Calculated properties

formula, symmetry, system, method, remark, result
"surface reaction cyclo[CH₂CH₂CH₂CHCH]* -> cyclo[CH₂CH₂CHCHCH]* + H* on the (110) face of D0₂₃ ZrAl₃, Al-terminated", -, -, harmonic transition-state theory on RPBE//rev-vdW-DF2, -, "log10 of the forward rate constant in s⁻¹ (200 °C) 1.2; log10 of the forward rate constant in s⁻¹ (300 °C) 3.2; log10 of the forward rate constant in s⁻¹ (400 °C) 4.7; log10 of the backward rate constant in s⁻¹ (300 °C, per site at unit coverages) 3.8; log10 of the reaction probability per collision from the gas (300 °C) -12.9"
unsupported 6-cation-layer Hf₀.₅Zr₀.₅O₂ (101) slab cleaved from the tetragonal P42/nmc phase, -, "indexed on a 3.6 × 3.6 × 5.2 Å cell, Hf and Zr in alternate planes, bare, doped with 1 Mg for Hf and 1 O vacancy per 45 Å² cell, dopants in the outermost cation layer", PBEsol on r2SCAN+rVV10 geometries, not checked against measurements; the doped film is only metastable, solution energy (taking up rock-salt MgO and giving off monoclinic HfO2) 0.013 eV per Mg; change on doping in the vacuum-level step (face near the dopants minus far face) -0.22 eV
amorphous InGaZnO₄ with no adsorbates, -, "band of the symmetric C-H stretch of CH3 bonded to two Zn (one mode per cell) at the reacting site after the step AlMe2* → AlMe* + Me* (earlier: AlMe3 monomer dissociates at its bond to Me), 1.2 nm² cell", PBEsol, "not checked against measurements; one small patch, and a learned potential made the glass; the product may have lower forms; rough, from few k-points", "infrared intensity (per cell, summed over both in-plane directions) 4.6 km/mol"
wurtzite AlN, P6₃mc, "Tc incorporated on the Al sublattice, charge +2, spin 1, about C3v symmetry, nucleus: Al with 4 N at 1.86 to 1.96 Å, 3.18 Å from the atom with the most spin, mean of 6 alike", r2SCAN on HSE06 geometries, -, quadrupole coupling eQVzz/h of ²⁷Al 7.76 MHz; net spin on the atom (in its Voronoi cell) 0.010 electrons
clean ZrN(100), -, "ordered monolayer of the amine C6H7N (R-NH2 → RNH2*, R = phenyl), 3.18 molecules per nm², 1 per cell", optB88-vdW on rev-vdW-DF2 geometries, this kind of calculation missed its lab check; such changes were mostly too negative; noisy by about 0.05 eV, change in work function on coating -0.48 eV
"bare germanium (001) wafer surface, 2×1 reconstructed", -, "reaction AsH2C(CH3)3(g) → AsHC(CH3)3* + H* (dissociative adsorption; AsHC(CH3)3 goes to the Ge atom and H to the Sn atom) at neighbouring atoms of two dimers in one row (bare Ge and bare Sn), 2.56 nm² cell", HSE06-D3(BJ)//r2SCAN+rVV10, r2SCAN+rVV10 missed its lab check on barriers, activation barrier (from the adsorbed state) 0.90 eV; transition-state energy (relative to the separated reactants) -0.57 eV; reverse barrier 0.81 eV
clean GaAs(110) slab, -, "band of the rock of CH3 bonded to Si (mixed with the antisymmetric Si-C stretch of CH3 bonded to Si; the 3rd highest in wavenumber of 3 such; 3 modes per cell) at the reacting site after the step SiMe3(NMe2) → SiMe3* + NMe2*, 1.4 nm² cell", rev-vdW-DF2, not checked against measurements; the product may have lower forms, "infrared intensity (per cell, field normal to the surface) 0.5 km/mol"
unmodified iridium (111), -, "ordered monolayer of the sulfonic acid C6H6O3S (R-SO3H → RSO3* + ½ H2, R = phenyl)", rev-vdW-DF2, this kind of calculation missed its lab check, "packing density with the lowest energy per molecule (out of 3.93, 4.49 and 5.24) 5.24 molecules/nm²"
bare monoclinic HfO2(-111), -, "Cl atom (in Cl3Ti; bonded to Ti, and to 2 Hf of the surface) of the adsorbed product of the step TiCl3* → TiCl2* + Cl* (earlier: TiCl4 dissociates at its bond to Cl), coverage 0.76 per nm²", HSE06 ΔSCF on r2SCAN+rVV10 geometries, not checked against measurements; the product may have lower forms, core-level Cl 2p3/2 binding-energy shift (relative to Cl bonded to Ti in gaseous TiCl4) -2.26 eV
single Cl atom inserted into amorphous TaC, -, "in one cell, at the most stable site, with nearby atoms Ta 2.57, Ta 2.57, Ta 2.60, Ta 2.61, C 2.84, C 2.90 Å away, without zero-point energy", RPBE on rescaled r2SCAN geometries, "not checked against measurements; the glass itself settled at a site, which makes this unsure; a most stable site has a host atom moved to another place, and a lower one may have been missed; a learned potential made the glass", "solution energy at the most stable site (per atom, from Cl2 gas) -0.09 eV"
gaseous ScCl3(NCMe), -, name: (acetonitrile)trichloroscandium, binary-encounter-Bethe (BEB) theory on G0W0 levels//ωB97X-D3(BJ), not checked against measurements, "electron-impact ionization rate coefficient (Maxwellian electrons, kT = 2 eV) 4.8e-16 m³/s; electron-impact ionization rate coefficient (Maxwellian electrons, kT = 3 eV) 4.3e-15 m³/s; electron-impact ionization rate coefficient (Maxwellian electrons, kT = 5 eV) 2.9e-14 m³/s; electron-impact ionization rate coefficient (Maxwellian electrons, kT = 10 eV) 1.5e-13 m³/s"
the transition state of the gas-phase ligand exchange NiH(tmeda)Cl + BH3 → NiH2(tmeda) + BH2Cl, -, singlet path; tmeda: tetramethylethylenediamine, ωB97X-D3(BJ), -, Ni-Cl distance (breaking bond) 2.25 Å; Ni-Cl Mayer bond order (breaking bond) 0.66; B-H distance (breaking bond) 1.29 Å; B-H Mayer bond order (breaking bond) 0.58; Ni-H distance (forming bond) 1.52 Å; Ni-H Mayer bond order (forming bond) 0.42
"Ge(100)-(2×1), with one I on each dimer atom", -, "etch step (*Ge)2(*GeI)GeI + H2O(g) → (*Ge)2GeI(OH) + *GeHI (H2O breaking the Ge-Ge dimer bond), 1.28 nm² cell", r2SCAN+rVV10, this method missed its lab check on barriers, activation barrier (from the adsorbed state) 2.09 eV; transition-state energy (relative to the separated reactants) 1.88 eV; reverse barrier 0.79 eV
the reaction CH3CH* → CH2CH* + H* on Al-terminated NiAl(100), -, -, harmonic transition-state theory on RPBE//rev-vdW-DF2, -, "log10 of the forward rate constant in s⁻¹ (200 °C) 2.3; log10 of the forward rate constant in s⁻¹ (300 °C) 4.2; log10 of the forward rate constant in s⁻¹ (400 °C) 5.5; log10 of the backward rate constant in s⁻¹ (300 °C, per site at unit coverages) 3.4"
"Ga-site vacancy with 2 H atoms added, near the interface of Al₂SiO₅ on (0001) GaN", -, "3.5 Å into the GaN from interface 1, the Ga face, (0001), of GaN against Al2SiO5", HSE06, one site in one model; not checked against measurements, binding energy (positive if bound) relative to 2 separate atoms of interstitial H 5.1 Å into the GaN (Fermi level at the CBM of GaN) 6.61 eV
RhCl(CO)₂ on Al/Rh-terminated RhAl(110) with 3.0 preadsorbed CH₃CH(CH₂)CH₃ per nm², -, 1.01 nm² cell, rev-vdW-DF2, -, net Bader charge on the adsorbate -1.40 e; work function change on adsorption 0.22 eV; highest harmonic wavenumber of the adsorbate 1767 cm-1
subsurface H interstitial in Pd(111), -, "1.7 H atoms/nm², most stable site 2.15 to 4.3 Å deep", BEEF-vdW on rescaled rev-vdW-DF2 geometries, -, "absorption energy (H taken from gaseous ½ H2, negative if exothermic) 0.12 eV"
α-cristobalite SiO₂(101) slab with single (Q3) silanols at a coverage of 4.9 nm⁻², -, "C atom (in a molecule with no bond to the surface; bonded to H, 2 C and Zr; one of 5 alike) of intact adsorbed ZrCp(NMe2)3, coverage 0.61 per nm²", r2SCAN on r2SCAN+rVV10 geometries, "at best metastable, as a reacted form is lower", "Bader charge of C (ground state) -0.28 e; Bader charge of C (with the core hole, counting its charge) -1.29 e; adsorbate's gain of Bader electrons with the core hole (which overstates the charge transfer) 0.06; range of the initial-state C 1s shifts over the like atoms (highest less lowest) 0.10 eV"
amorphous 3:2:1 indium-gallium-zinc oxide, -, "In atom (bonded to 6 O; to 5 O without the defect; 2.35 Å from the defect) at an O vacancy (charge +2; the missing O was bonded to 1 In and 2 Ga; nearest metals Ga at 1.7 Å, In at 2.3 Å, Ga at 2.9 Å, Ga at 3.0 Å and In at 3.5 Å)", LAK on r2SCAN geometries, "such values missed their lab check, which had only other elements; a learned potential made the glass", quadrupole coupling C_Q of ¹¹⁵In -140 MHz
β-Ga2O3 (C2/m) with V on 8.33% of the Ga sites (3.2×10²¹ cm⁻³), -, "periodic array of neutral dopants, site beside 6 O, at the undoped r2SCAN lattice, no spin-orbit coupling", LAK on r2SCAN geometries, not checked against measurements, magnetic moment per dopant 2 μB; magnetic moment on V 1.85 μB; magnetic moment on V's neighbors -0.02 μB
W(CO)₄_ads on tungsten (110), -, -, rev-vdW-DF2, a ligand is bound by another atom than usual, longest W-O bond length within the adsorbate 2.25 Å
monoclinic Ga₂O₃, -, "complex of Li incorporated on the Ga sublattice and Si incorporated on the Ga sublattice, charge +1, at a 4-fold site of Ga, C1 symmetry, local vibrational mode: the 2nd highest of 3, mainly a stretch of O-Si", HSE06 at r2SCAN's lattice, "its lab check passed, but had no case like this; may lie within the host's longitudinal optical band", harmonic wavenumber 864 cm-1
"the aqueous conversion of [V(C2H6O7P2)(H2O)4]⁺ (octahedral, triplet, ligand bound by 2 phosphoryl O, protonated at alcohol O and phosphoryl O ×2) to [V(C2H6O7P2)(H2O)5]⁺ (octahedral, triplet, ligand bound by 1 phosphoryl O, protonated at alcohol O and phosphoryl O ×2)", -, "balanced by liquid water; ligand, in any protonation state: 1-hydroxyethane-1,1-diphosphonate", r2SCAN-D4/SMD//B3LYP-D4 with no outer waters, not checked against measurements, standard Gibbs energy change at 25 °C 20.3 kJ/mol
Si₂N₂O (amorphous), -, "reaction Si-O + CH3OH → Si-OCH3 + H-O of one molecule with one Si-O bond, at one 1.64 Å bond picked as typical, with the attacked Si bonded to 1 O and 3 N, and the leaving O to 2 Si at an angle of 128° to the bond", rev-vdW-DF2 on r2SCAN+rVV10 geometries, the same calculation in r2SCAN+rVV10 missed its lab check on reaction energies; a learned potential made the glass; other bonds change too; the attacked bond doesn't fully break, "reaction energy (from the free gas and the empty glass, negative if favourable) 1.97 eV"